DFT results

monoclinic Zn3SiGe2P6 (space group No. 5) | PBEsol (remark: without LO-TO splitting) | highest optical phonon frequency at Γ: 468 1/cm
tetragonal ZrTi2TaGe2 (space group No. 99) | HSE06 | density of electronic states g(E) within roughly 0.2 eV on either side of the Fermi level: 0.519 states/eV per atom